First-principles data

pristine iridium (111) substrate, O atom (bonded to C and Si; one of 2 alike) of intact adsorbed Si(OEt)4, adsorbed at an areal density of 0.98/nm² by RPBE ΔSCF on r²SCAN+rVV10 geometries (remark: not checked against measurements) => core-level O 1s binding-energy shift (relative to O bonded to C and Si in gaseous Si(OEt)4, after adding the adsorbate-free surface's work function) 0.07 eV
Al2O3/GaN(0001) stack, O atom (bonded to 4 Al at 1.86 to 2.07 Å; 2.8 Å from the defect's centre; 3.8 Å into the amorphous Al2O3 from the interface at the N face (000-1) of GaN) at interstitial H (charge -1; 5.0 Å into the amorphous Al2O3 from the interface at the N face (000-1) of GaN) in a stack by PBEsol ΔSCF on HSE06 geometries (remark: atoms' shifts narrowly missed their lab check; one small model of the interface; the glass has partly ordered) => core-level O 1s binding-energy shift (relative to the same atom without the defect) -0.39 eV, initial-state part of the O 1s shift (relative to the same atom without the defect) -0.35 eV, final-state (screening) part of the O 1s shift (relative to the same atom without the defect) -0.04 eV
all-amorphous HfO2-on-Al2O3 stack, O atom (bonded to 1 Al at 1.81 Å and 4 Hf at 2.06 to 2.71 Å; 2.3 Å from the defect's centre; 0.5 Å into the amorphous HfO2 from the interface) at an O vacancy (charge -1; spin moment 1 μB; 1.7 Å into the amorphous HfO2 from the interface) in a stack by HSE06 ΔSCF (remark: atoms' shifts narrowly missed their lab check; one small model of the interface; the mean of any spin-split line; includes a wider rearrangement of the stack) => core-level O 1s binding-energy shift (relative to the same atom without the defect) -0.25 eV
SiO2 on (111)-oriented Si, O atom (bonded to 1 H at 0.98 Å and 2 Si at 1.74 Å; bonded to the added H; 5.2 Å into the amorphous SiO2 from the interface) at interstitial H (charge +1; 5.1 Å into the amorphous SiO2 from the interface) in a stack by PBEsol ΔSCF on HSE06 geometries (remark: atoms' shifts narrowly missed their lab check; one small model of the interface; a final state kept from drawing electrons into an empty level) => core-level O 1s binding-energy shift (relative to the same atom without the defect) 3.99 eV, initial-state part of the O 1s shift (relative to the same atom without the defect) 3.79 eV, final-state (screening) part of the O 1s shift (relative to the same atom without the defect) 0.20 eV
all-amorphous HfO2-on-In3GaZn2O8 stack, O atom (bonded to 1 H at 0.98 Å, 1 Ga at 1.93 Å and 1 In at 2.24 Å; bonded to the added H; 6.1 Å into the amorphous In3GaZn2O8 from the interface) at Sn on In's site with added H (charge +2; 4.4 Å into the amorphous In3GaZn2O8 from the interface) in a stack by PBEsol ΔSCF on HSE06 geometries (remark: atoms' shifts narrowly missed their lab check; one small model of the interface) => core-level O 1s binding-energy shift (relative to the mean line inside the amorphous In3GaZn2O8 without the defect) 2.15 eV, initial-state part of the O 1s shift (relative to the mean line inside the amorphous In3GaZn2O8 without the defect) 1.56 eV, final-state (screening) part of the O 1s shift (relative to the mean line inside the amorphous In3GaZn2O8 without the defect) 0.59 eV
amorphous In-Ga-Zn oxide (In:Ga:Zn = 1:3:6), O atom (neighbours Ga at 1.84 Å (which has 4 O), Ga at 1.88 Å (4 O), Zn at 1.98 Å (4 O); 3.63 Å from the defect) at an O vacancy (charge 0; the missing O was bonded to 2 Ga and 1 Zn; nearest metals Ga at 1.3 Å, Ga at 1.3 Å, Zn at 3.0 Å, Zn at 3.0 Å and Zn at 3.5 Å) by r²SCAN ΔSCF (remark: not checked against measurements; a learned potential made the glass; includes a lasting rearrangement of the glass) => core-level O 1s binding-energy shift (relative to its element's mean in the defect-free film) 0.01 eV
unpassivated silicon (100) in the p(2×2) tilted-dimer structure, O atom (bonded to C; 4.1 Å above the adsorbate-free surface's top heavy atom) of intact adsorbed Mo(CO)6, adsorbed at an areal density of 0.85/nm² by r²SCAN ΔSCF on r²SCAN+rVV10 geometries (remark: not checked against measurements; at best metastable, as a reacted form is lower; less sure, as electrons probably drifted into a level that the hole pulls down) => core-level O 1s binding-energy shift (relative to O bonded to C in gaseous hexacarbonylmolybdenum) -0.87 eV, final-state (screening) part of the O 1s shift (relative to O bonded to C in gaseous hexacarbonylmolybdenum) -1.53 eV
dried amorphous SiO2, with strained, exposed Si and 1.4 free OH per nm², O atom (bonded to C and Hf, and to Si of the surface) of intact adsorbed Hf(MeCp)2Me(OMe), coverage 0.69 per nm² by r²SCAN ΔSCF on r²SCAN+rVV10 geometries (remark: not checked against measurements; one small patch, and a learned potential made the glass; the surface is metastable, as it has a lower form) => core-level O 1s binding-energy shift (relative to O bonded to C and Hf in gaseous Hf(MeCp)2Me(OMe)) 1.92 eV, initial-state part of the O 1s shift (relative to O bonded to C and Hf in gaseous Hf(MeCp)2Me(OMe)) 2.26 eV, final-state (screening) part of the O 1s shift (relative to O bonded to C and Hf in gaseous Hf(MeCp)2Me(OMe)) -0.34 eV
underdense amorphous InGaZnO4 of density 5.24 g/cm³, O atom (neighbours Ga at 1.80 Å (which has 3 O), Zn at 1.90 Å (4 O), In at 2.12 Å (5 O); 2.81 Å from the defect) at an O vacancy holding one H (charge +1; as H on metal; the missing O was bonded to 2 Ga and 1 Zn; nearest metals Ga at 1.8 Å, Ga at 1.9 Å, Zn at 2.6 Å, Zn at 3.0 Å and Zn at 3.2 Å) by HSE06 ΔSCF on r²SCAN geometries (remark: not checked against measurements; a learned potential made the glass; without the cell's charged background, about 0.2 eV higher per unit of positive charge) => core-level O 1s binding-energy shift (relative to its element's mean in the defect-free film) 0.20 eV
non-crystalline In–Ga–Zn oxide with [In]:[Ga]:[Zn] = 4:2:3, O atom (of a hydroxyl; neighbours Zn at 2.02 Å (which has 3 O), Zn at 2.06 Å (5 O), In at 2.29 Å (5 O); H at 0.978 Å; 0.98 Å from the defect) at interstitial H (charge -1; as a hydroxyl; nearest metals Zn at 2.3 Å, Zn at 2.3 Å, Zn at 2.5 Å, In at 2.7 Å and In at 3.1 Å) by HSE06 ΔSCF on r²SCAN geometries (remark: a learned potential made the glass; it may ionize in a larger cell; metals trap two of the electrons, and in HSE06 such forms are almost never as stable as charge +1; without the cell's charged background, about 0.2 eV higher per unit of positive charge) => core-level O 1s binding-energy shift (relative to its element's mean in the defect-free film) 1.35 eV
amorphous SiO2 with a monoclinic HfO2(001) overlayer, O atom (bonded to 3 Si at 1.77 to 1.81 Å; 4.0 Å from the defect's centre; 4.0 Å into the amorphous SiO2 from the interface) at an O vacancy (charge +2; 3.5 Å into the amorphous SiO2 from the interface) in a stack by r²SCAN ΔSCF on HSE06 geometries (remark: atoms' shifts narrowly missed their lab check; one small model of the interface; includes a wider rearrangement of the stack; atoms move off their sites; not converged with the cell's size) => core-level O 1s binding-energy shift (relative to the same atom without the defect) 2.43 eV
monoclinic zirconium dioxide [P21/c], Pt_Zr center, charge 0, atom: O with 3 Zr at 2.07 to 2.13 Å, 2.9 Å from the defect by r²SCAN ΔSCF (remark: such values missed their lab check) => core-level O 1s binding-energy shift (relative to the same site in the perfect crystal) -0.66 eV, core-level O 1s binding-energy shift (relative to the mean over O's sites in the perfect crystal) -0.44 eV, initial-state part of the O 1s shift (relative to the same site in the perfect crystal) -0.65 eV, final-state (screening) part of the O 1s shift (relative to the same site in the perfect crystal) -0.01 eV
non-crystalline In–Ga–Zn oxide with [In]:[Ga]:[Zn] = 1:3:2, O atom (neighbours Ga at 1.85 Å (which has 4 O), Ga at 1.85 Å (4 O), Zn at 1.89 Å (3 O); 2.84 Å from the defect) at an O vacancy (charge 0; the missing O was bonded to 2 Ga and 1 Zn; nearest metals Ga at 1.5 Å, Ga at 1.8 Å, Zn at 2.7 Å, Ga at 3.4 Å and Zn at 3.5 Å) by r²SCAN ΔSCF (remark: not checked against measurements; a learned potential made the glass) => core-level O 1s binding-energy shift (relative to its element's mean in the defect-free film) 0.77 eV
SiO2 on strain-relaxed Si0.75Ge0.25(001), O atom (bonded to 2 Si at 1.62 Å with an angle of 142°; 5.5 Å into the amorphous SiO2 from the interface) in a stack by HSE06 ΔSCF (remark: atoms' shifts narrowly missed their lab check; one small model of the interface; the alloy is an ordered stand-in) => core-level O 1s binding-energy shift (relative to the mean line inside the amorphous SiO2) 0.09 eV
hydroxylated (-111) surface of monoclinic HfO2 with 2.3 terminal and 2.3 bridging OH groups per nm², O atom (in C9H17HfN2O3; bonded to O and C) of the adsorbed product of the step O-Hf(C5H5)(NMe2)2* + O3 → O-Hf(C5H5)(NMe2)(NMeCH2-OOOH)* (earlier: HfCp(NMe2)3 binds at O-H and loses NMe2 as HNMe2), adsorbed at an areal density of 0.76/nm² by HSE06 ΔSCF on r²SCAN+rVV10 geometries (remark: not checked against measurements; the product may have lower forms; less sure, as electrons probably drifted into a level that the hole pulls down) => core-level O 1s binding-energy shift (relative to O bonded to O in gaseous O3) -2.92 eV
amorphous Al2O3 sandwiched between TiN(001) electrodes with 5.2 additional O atoms/nm², O atom (bonded to 4 Al at 1.82 to 2.14 Å; 4.6 Å from the defect's centre; 4.0 Å into the amorphous Al2O3 from the electrode's outer plane) at an O vacancy (1.9 Å into the amorphous Al2O3 from the electrode's outer plane) in a stack by r²SCAN ΔSCF (remark: atoms' shifts narrowly missed their lab check; one small model of the interface; the stack has a lower, rebuilt form; the shift's zero is unsure by a few tenths of an eV) => core-level O 1s binding-energy shift (relative to the mean line 3 to 5.5 Å from the metal in the amorphous Al2O3 without the defect) 0.85 eV
a-In-Zn-O (cation ratio In:Zn = 1:2), O atom (neighbours Zn at 1.95 Å (which has 4 O), In at 2.02 Å (5 O), In at 2.04 Å (4 O); 2.39 Å from the defect) at an O vacancy (charge +2; the missing O was bonded to 3 In and 1 Zn; nearest metals In at 2.3 Å, Zn at 2.5 Å, In at 2.7 Å, In at 3.2 Å and In at 3.3 Å) by LAK ΔSCF on r²SCAN geometries (remark: not checked against measurements; a learned potential made the glass; without the cell's charged background, about 0.2 eV higher per unit of positive charge) => core-level O 1s binding-energy shift (relative to its element's mean in the defect-free film) 0.28 eV
all-amorphous Al2O3-on-SiO2 stack, O atom (bonded to 3 Al at 1.75 to 1.88 Å; 4.2 Å from the defect's centre; 5.3 Å into the amorphous Al2O3 from the interface) at interstitial H (charge +1; 5.1 Å into the amorphous Al2O3 from the interface) in a stack by r²SCAN ΔSCF on HSE06 geometries (remark: atoms' shifts narrowly missed their lab check; one small model of the interface; includes a wider rearrangement of the stack) => core-level O 1s binding-energy shift (relative to the same atom without the defect) 0.41 eV
film of HfO2 on nitrided-SiO2/Si(001), O atom (bonded to 2 Si at 1.63 to 1.64 Å with an angle of 134°; 2.7 Å into the amorphous SiO2 from the SiO2/HfO2 interface nearest the channel's upper face) in a stack by r²SCAN ΔSCF on HSE06 geometries (remark: atoms' shifts narrowly missed their lab check; one small model of the interface) => core-level O 1s binding-energy shift (relative to the mean line inside the amorphous SiO2 on the channel's upper face) 0.27 eV
glassy Ga2O3, hydroxyl's O at interstitial H (charge +1) by r²SCAN ΔSCF (remark: a learned potential made the glass; without the cell's charged background, about 0.2 eV higher per unit of positive charge; some sites include a lasting rearrangement of the glass) => core-level O 1s binding-energy shift (relative to its element's mean in the defect-free film, mean over 16 sites) 1.37 eV, core-level O 1s binding-energy shift (relative to its element's mean in the defect-free film, lowest of 16 sites) 0.75 eV, core-level O 1s binding-energy shift (relative to its element's mean in the defect-free film, highest of 16 sites) 1.91 eV
wurtzite zinc(II) oxide [P63mc], F_O–Cu_Zn, charge 0, atom: O with 3 Zn at 1.93 to 1.94 Å and 1 Cu at 2.18 Å, 2.2 Å from the defect by PBEsol ΔSCF on r²SCAN geometries (remark: such values missed their lab check) => core-level O 1s binding-energy shift (relative to the perfect crystal) -0.55 eV
bixbyite indium(III) oxide [Ia-3], Vac_In center, charge -3, on the In site with 6 O at 2.18 Å, atom: O with 3 In at 2.04 to 2.13 Å, 2.5 Å from the defect by HSE06 ΔSCF on r²SCAN geometries (remark: such values missed their lab check) => core-level O 1s binding-energy shift (relative to the perfect crystal) -1.81 eV
α-aluminum oxide [R-3c], Vac_Al–F_O, charge -2, atom: O with 3 Al at 1.76 to 1.84 Å, 2.1 Å from the defect by r²SCAN ΔSCF (remark: such values missed their lab check) => core-level O 1s binding-energy shift (relative to the perfect crystal) -1.69 eV, initial-state part of the O 1s shift (relative to the perfect crystal) -1.89 eV, final-state (screening) part of the O 1s shift (relative to the perfect crystal) 0.20 eV
amorphous HfO2 layer between (001)-oriented TiN electrodes, O atom (bonded to 4 Hf at 2.04 to 2.83 Å; 2.6 Å from the defect's centre; 4.5 Å into the amorphous HfO2 from the electrode's outer plane) at an O vacancy (4.3 Å into the amorphous HfO2 from the electrode's outer plane) in a stack by LAK ΔSCF on r²SCAN geometries (remark: atoms' shifts narrowly missed their lab check; one small model of the interface; the stack has a lower, rebuilt form) => core-level O 1s binding-energy shift (relative to the same atom without the defect) 0.03 eV